Simulation summary

With r²SCAN+rVV10, we obtain for the band of the Si-N stretch of NH2 bonded to Si (mixed with the wag of NH2 bonded to Si; the lower in wavenumber of 2 such; one mode per cell) at the reacting site before the step N-H* + SiMe3(NMe2) → N-SiMe3* + HNMe2 on a-Si3N4 with NH2 and NH surface densities of 4.3 and 4.3 nm⁻² (cell area 1.2 nm²) (remark: not checked against measurements; one small patch, and a learned potential made the glass) an IR intensity per cell from the dynamic dipole normal to the surface of 19 km/mol.
Calculations on gaseous SiS (name: silicon monosulfide) with G0W0@ωB97X-D3(BJ)//ωB97X-D3(BJ) (remark: not checked against measurements) yield an EB of occupied level 3 (numbered from the HOMO, degenerate levels grouped) of 21.9 eV.
With r²SCAN+rVV10, we obtain for a neutral S atom on Si's site in H-terminated Si(001)-(2×1) under +1.5% in-plane strain (2.44 nm² surface cell) (remark: includes a rearrangement of the surface) an average length of the bonds to the host lattice formed by sulfur in the topmost atomic plane of 2.34 Å, a bond length averaged over all bonds from a second-atomic-layer S atom to the host lattice of 2.29 Å, a ⟨d(S–host)⟩, layer 3, between dimer rows of 2.35 Å and a mean S–host bond length in the third atomic layer (under a dimer row) of 2.29 Å.
With hybrid DFT (HSE06), we obtain for Ta on Ti's site in rutile TiO2 (P42/mnm) (charge 0, spin 1/2, about C2v symmetry, nucleus: Ti with 6 O at 1.92 to 2.00 Å, 3.56 Å from the atom with the most spin, mean of 2 alike) (remark: the defect's images may have set the spin's place) a net spin within the atom's Voronoi cell of 0.016 electrons, a PAW-sphere s spin population of the atom of 0.001 electrons, a local p-channel spin population (PAW-sphere projection) of 0.001 electrons and an integrated d spin density inside the atomic PAW sphere of 0.016 electrons.
With r²SCAN-D4//ωB97X-D3(BJ), we obtain for the reactant complex of the gas-phase protolysis Pt(MeCp)(CH3)2(OH) + H2O → Pt(MeCp)(CH3)(OH)2 + CH4 (singlet) (remark: not checked against measurements) a ΔH_298 with respect to the isolated reactants of -40.7 kJ/mol.
Calculations on breaking of the Si-N bond of SiF2-NH in the cyclic cluster SiF2NH(SiH2NH) (Si3N4 model) by the F⁻ anion in aqueous medium (3 additional explicit H₂O, etchant at 1 mol L⁻¹, associative reaction path) with ωB97M-V/C-PCM//B3LYP-D4 (remark: this method missed its lab check) yield a G(product complex) − G(separated reactants) at 25 °C of -122.1 kJ/mol.
Calculations on La on Zr's site next to Nb on Zr's site in monoclinic ZrO2 (P21/c) (in its lowest form at each charge) with hybrid DFT (HSE06) (remark: not checked against measurements) yield a lowest principal value of the force dipole tensor at defect charge q = 0 (positive when it dilates the crystal) of 8.8 eV, an intermediate eigenvalue of the elastic dipole tensor in charge state 0 (positive for lattice expansion) of 13.3 eV and a largest principal value of the elastic dipole tensor in charge state 0 (positive for lattice expansion) of 18.0 eV.
With LAK on r²SCAN geometries, we obtain for cubic SiC (3C, F-43m) with 3.12% of the carbon atoms replaced by titanium (1.5×10²¹ cm⁻³) (ordered neutral dopants, r2SCAN lattice parameters of the pristine host, site symmetry 3m, spin-orbit coupling neglected) (remark: not checked against measurements) a calculated mean energy of the lowest Ti d level in the gap (above the valence band edge) of 1.27 eV, a calculated bottom of the lowest Ti d level in the gap (above the valence band edge) of 1.09 eV, a calculated top of the lowest Ti d level in the gap (above the valence band edge) of 1.41 eV, a filling of the lowest Ti d level in the gap of 100 % and a share on Ti of the lowest Ti d level in the gap of 45 %.
With r²SCAN molecular dynamics, we obtain for the recoil ejection of In from the surface of bare bixbyite In2O3(111) (kick along the outward normal to the In atom, which has 5 In-O bonds to the surface and lies 0.87 Å below the highest atom, 1.78 nm² cell at 0 K, one trajectory after a recoil of 15.89 eV) an increase in potential energy at t = 10.04 fs of 0.92 eV, an increase in potential energy at t = 21.08 fs of 2.53 eV, an increase in potential energy at t = 33.02 fs of 4.28 eV, an increase in potential energy at t = 44.04 fs of 5.94 eV, an increase in potential energy at t = 58.98 fs of 8.07 eV and an increase in potential energy at t = 72.82 fs of 8.91 eV.
Calculations on a shorted capacitor of tetragonal (P4mm) PbZr0.5Ti0.5O3 (001) between Ni-ended NiAl(001) electrodes (16 cation planes thick, ending in (Zr,Ti)O2 below and PbO above, ordered alloy, CsCl-type NiAl strained to fit the film, abrupt single-domain model, polarized toward the top interface, at the interface that the polarization points toward) with r²SCAN+rVV10 (remark: not checked against measurements) yield a film–electrode spacing, measured from the outermost cations to the first electrode plane of 2.22 Å, a buckling of the interfacial electrode plane of 0.39 Å, an area-normalized Bader charge of the adjacent half-electrode of -0.74 e/nm², a mean O Bader charge (outermost O sites of the film) of -1.22 e and a greatest out-of-plane protrusion of the film's O atoms past its interfacial cation layer of -0.19 Å.
With transition-state theory with Eckart tunneling on r²SCAN-D4//ωB97X-D3(BJ), we obtain for the gas-phase reaction Hf(CH3O)(MeCp)2(CH3) + cyclo[CH2SiH2CH2SiH2] → Hf(CH2SiH2CH2SiH2OCH3)(MeCp)2(CH3) (second reactant: a molecular model of a carbosilane ring of two Si; surface modeled: a low-k organosilicate) (remark: not checked against measurements; part of the path wasn't followed, so the barrier may be higher) a log10 of the high-pressure-limit rate constant (cm³ molecule⁻¹ s⁻¹) at 100 °C of -30.0, a log10 of the high-pressure-limit rate constant (cm³ molecule⁻¹ s⁻¹) at 200 °C of -27.4, a log10 of the high-pressure-limit rate constant (cm³ molecule⁻¹ s⁻¹) at 300 °C of -25.7 and a log10 of the high-pressure-limit rate constant (cm³ molecule⁻¹ s⁻¹) at 400 °C of -24.4.
With hybrid DFT (HSE06), we obtain for O interstitial near the amorphous HfO2/amorphous InGa3Zn2O8 interface (distance to interface 2 = 3.4 Å, in a-HfO2, local coordination 2 Hf + 1 O at q = +2, 3 Hf at q = -2) (remark: one site in one model; a metastable level; the defect moves or rebonds away from this site; its depth differs with its charge; this method missed its lab check) an energy of the vertical -1 → -2 charge transition level measured from the valence band edge of amorphous InGa3Zn2O8 of 2.96 eV, a reorganization energy in the final charge state, q = -1 → -2 of 1.72 eV and a ΔQ (-1/-2) of 4.8 amu^½ Å.
With rev-vdW-DF2, we obtain for CO on H-precovered Co(0001) at one monolayer, H in fcc hollows (molecular adsorbate, areal density 1.19 nm⁻²) (remark: not checked against measurements) an adsorption energy (negative if bound) of -0.90 eV.
Calculations on B diffusion along the Σ3 (112)[1-10] symmetric tilt grain boundary in bcc W with RPBE (remark: the same calculation in r2SCAN missed its lab check) yield an excess energy of B on a substitutional site over the most favorable B configuration there of 1.48 eV.
With DFT (r2SCAN), we obtain for Fe_W in WC (P-6m2) (chemical potentials bounded by the elemental phases or spontaneous vacancy formation, competing compounds not considered) (remark: not checked against measurements) a solution energy of Fe under W-rich conditions, relative to bulk Fe of 2.53 eV and a solution energy of Fe under C-rich conditions, relative to bulk Fe of 2.07 eV.
With r²SCAN on HSE06 geometries, we obtain for La_Al-Si_Al in alpha-Al2O3 (R-3c) (charge 0, spin 1/2, about C1 symmetry, nucleus: O with 1 Si at 1.71 Å, 2 Al at 1.83 to 1.93 Å and 1 La at 2.55 Å, 1.71 Å from the atom with the most spin) (remark: this charge is never the stable one; the sign means little, as η is near 1) a ¹⁷O quadrupole coupling constant of -3.58 MHz.
With RPBE//rev-vdW-DF2, we obtain for the reaction 3 MoBr4(g) + 13 SiCl4(g) + 8 H2(g) → Mo3Si(s) + 12 SiBrCl3(g) + 16 HCl(g) (remark: this method missed its lab check, putting depositions too far uphill) an electronic contribution to the reaction energy of 5.07 eV, a free energy change of the reaction at 200 °C, 1 bar of each gas of 1.81 eV, a free energy change of the reaction at 300 °C, 1 bar of each gas of 1.12 eV and a free energy change of the reaction at 400 °C, 1 bar of each gas of 0.43 eV.
With G0W0@ωB97X-D3(BJ)//ωB97X-D3(BJ), we obtain for gaseous Mg(SiMe3)Cl (name: chloro(trimethylsilyl)magnesium) (remark: not checked against measurements) an EB of occupied level 8 (numbered from the HOMO, degenerate levels grouped) of 22.0 eV, an EB of occupied level 9 (numbered from the HOMO, degenerate levels grouped) of 22.9 eV and an EB of occupied level 10 (numbered from the HOMO, degenerate levels grouped) of 23.6 eV.
Calculations on an O vacancy near the interface of SiO2 on Si(001) (model 3) (4.2 Å into the amorphous SiO2 from interface 1, at a site bonded to 2 Si, Fermi level at the VBM of Si, against O2 molecules) with HISS (remark: one site in one model; not checked against measurements) yield a defect formation energy in charge state +2 of 8.84 eV, a defect formation energy in charge state +1 of 8.38 eV and a defect formation energy in charge state 0 of 5.80 eV.
Calculations on a C atom (in C3H8HfN; bonded to 3 H and C) of the adsorbed product of the step O-H* + (O)2Hf(NEtMe)2* → (O)3Hf(NEtMe)* + HNEtMe (earlier: Hf(NEtMe)4 binds at O-H and loses NEtMe as HNEtMe, then the grafted group loses NEtMe as HNEtMe to another O-H) on hydroxylated monoclinic HfO2 (001) facet with 7.6 μ-OH groups per nm² (adsorbate coverage of 0.95 per nm²) with HSE06 ΔSCF on r²SCAN+rVV10 geometries (remark: not checked against measurements; the product may have lower forms) yield a C 1s binding energy shift relative to C bonded to 3 H and one C in gas-phase Hf(NEtMe)4 of -0.05 eV.
With DFT (r2SCAN), we obtain for an O atom (bonded to 1 Ga and 3 Zn; 2.91 Å from the defect) at an O vacancy with one H 3.5 Å away (charge -1; as H on metal; the missing O was bonded to 1 In, 1 Ga and 1 Zn; the metals nearest to the vacant site are Zn at 1.7 Å, In at 1.9 Å, In at 2.4 Å, Zn at 3.3 Å and In at 3.4 Å) in amorphous In-Ga-Zn oxide (In:Ga:Zn = 2:1:2) (remark: such values missed their lab check; a learned potential made the glass; it may ionize in a larger cell; metals trap two of the electrons, and in HSE06 such forms are almost never as stable as charge +1) a nuclear quadrupole coupling constant C_Q of ¹⁷O of -3.17 MHz and a quadrupolar asymmetry parameter ηQ of 0.62.
Calculations on gaseous ZrH2F2 (name: difluorodihydridozirconium) with binary-encounter-Bethe (BEB) theory on G0W0 levels//ωB97X-D3(BJ) (remark: not checked against measurements) yield a maximum total electron ionization cross section σ_max of 7.44 Å² and a peak position of the electron-impact ionization cross section of 89 eV.
With r²SCAN+rVV10, we obtain for the reaction Ga(C2H5)2* → GaC2H5* + H* + C2H4(g) (β-hydride elimination; the group's β H atom goes to a surface Ga atom that is three or more bonds from its site) at two bonded surface atoms (Ga-H and Sb-Ga(C2H5)2) on otherwise clean (110)-oriented GaSb surface (1.58 nm² surface cell) (remark: not checked against measurements) a reaction energy ΔEr to the isolated products of 1.49 eV, a reaction energy to the adsorbed products, before desorption of 0.86 eV and a desorption energy of the gaseous product of 0.63 eV.
With DFT (r2SCAN), we obtain for an O atom (bonded to 3 In and 1 Ga; to 3 In without the defect; 3.63 Å from the defect) at two interstitial H from a split H2 (charge 0; as one H on metal and a hydroxyl; the metals nearest to either H are In at 1.8 Å, Ga at 2.6 Å, In at 2.7 Å, In at 2.7 Å and In at 2.8 Å) in amorphous In-Ga mixed oxide with a molar In-to-Ga ratio of 2:1 (remark: not checked against measurements; a learned potential made the glass; with the core hole its sign may differ) a ΔEB(O 1s, initial state) with respect to the pristine-film O average of 0.46 eV and an initial-state O 1s core-level shift (CLS) from the same atom's binding energy in the pristine structure of 0.33 eV.
With harmonic transition-state theory on rev-vdW-DF2, we obtain for the reaction Ru(cymene)(tmm)* → Ru(tmm)* + cymene* on Ru(0001) precovered with 1.9 tmm per nm² (1.59 nm² cell, cymene: p-cymene, tmm: trimethylenemethane) (remark: this method missed its lab check on clean surfaces' barriers; DFT didn't follow the whole path; may be too fast, as any rise to the separated fragments isn't counted) a base-10 logarithm of the forward reaction rate constant in s⁻¹ at 200 °C of -1.6, a base-10 logarithm of the forward reaction rate constant in s⁻¹ at 300 °C of 1.1, a base-10 logarithm of the forward reaction rate constant in s⁻¹ at 400 °C of 2.9 and a log10 of the reactive uptake coefficient at 300 °C, excluding site blocking by the layer of -8.7.
With RPBE, we obtain for a single Ga adatom on the Pd(111) surface (remark: the same calculation in r2SCAN+rVV10 missed its lab check on barriers; the slab's magnetism may be an artefact) an Ed (hopping, easiest direction) of 0.145 eV.
Calculations on Ta substituting for Si at the Σ5 (310)[001] symmetric tilt grain boundary in fluorite NiSi2 (0.92 nm² per solute atom) with RPBE (remark: not checked against measurements; the solute relaxes over 1 Å off that site) yield a segregation energy from its most stable form, off the lattice sites beside an empty Si site, in bulk NiSi2 (negative if bound) (most stable site) of -1.11 eV.
With hybrid DFT (HSE06), we obtain for Hf_In-O_i in InGaZnO4 (P2/m) (cation-ordered structure, In site coordinated by 6 O, average distance 2.19 Å, total magnetic moment 0 μB for q = +1 and 1 μB for q = 0, metastable configuration for q = +1) (remark: a lower electronic state was found; one charge is never the lowest (negative U); such values missed their lab check) a structural relaxation energy of the q = +1 state from the atomic positions of the q = 0 state of 2.63 eV, a Huang–Rhys factor in charge state +1, starting from the geometry of charge state 0 of 50, a ħΩ (charge +1, +1/0 configuration coordinate) of 52 meV and a ħΩ (charge 0, +1/0 configuration coordinate) of 34 meV.
With HSE06 ΔSCF on r²SCAN geometries, we obtain for Be on Al's site next to interstitial H in wurtzite AlN (P63mc) (charge 0, atom: Be with 3 N at 1.72 Å and 3 Al at 2.59 Å, part of the defect) (remark: such values missed their lab check, which had only other elements) a Be 1s binding energy minus that of beryllium substituting for aluminum in charge state -1 of 0.87 eV.
With DD-r²SCAN, we obtain for Si_As-Si_As in cubic GaAs (lowest-energy configuration for each charge state) a lowest principal value of the defect elastic dipole, q = -1, Fermi energy at the valence-band maximum (expansion positive) of -5.1 eV, an intermediate principal value of the elastic dipole tensor (positive = expansive) for charge state -1, Fermi level at the VBM of 1.1 eV and a P1 in the -1 charge state for EF = Ev (elastic dipole principal values ordered P1 ≥ P2 ≥ P3, positive for dilatation of the crystal) of 1.9 eV.
Calculations on a Zn atom (bonded to 4 O; 3.84 Å from the defect) at an O vacancy holding one H (charge +1; as H on metal; the missing O was bonded to 2 Ga and 2 Zn; nearest metals Zn at 1.7 Å, Ga at 1.9 Å, Ga at 2.3 Å, Zn at 2.4 Å and Ga at 3.4 Å) in a-InGaZnO (In:Ga:Zn = 1:3:2) with LAK on r²SCAN geometries (remark: such values missed their lab check; a learned potential made the glass) yield a ⁶⁷Zn NQCC (C_Q) of 24.7 MHz.
With rev-vdW-DF2 on r²SCAN+rVV10 geometries, we obtain for the reaction Sn-O + H2 → Sn-H + H-O of one molecule with one Sn-O bond in amorphous ZnSnO3 (mean over 3 typical bonds) (remark: the same calculation in r2SCAN+rVV10 missed its lab check on reaction energies; a learned potential made the glass; the search is unsure in glasses with a metal; reducing the cations instead may be far more favourable; many such bonds gave no path; at some sites the attacked bond doesn't fully break) a product-state energy with the free molecule plus empty glass as the zero of energy (negative = more stable) of 1.30 eV.